First-principles data

We ran r2SCAN+rVV10 on chalcopyrite CuAlTe₂ and found that its ρ_calc is 5.31 g/cm³, its ΔE vs. competing phases is -32 meV/atom and its cohesive energy (E_coh) is 3.62 eV atom⁻¹. When it is measured, the density is 5.5 g/cm³ (chalcopyrite). We ran DFT (r2SCAN) on W9Tc11Zn3Si37 [P4mm] and found that its ρ_calc is 8.35 g/cm³, its ΔE vs. competing phases is 44 meV/atom, its cohesive energy (E_coh) is 5.68 eV atom⁻¹ and its total density of states (TDOS) at EF is 0.22 per eV per atom.